Simulation summary

rubidium silver indium bromide (Rb2AgInBr4) [#10] / DFT-r2SCAN / volume per atom: 35.4 Å^3/atom
intermetallic VW3 [#71] / DFT-PBEsol (remark: without LO-TO splitting) / top zone-centre optical mode: 299 cm-1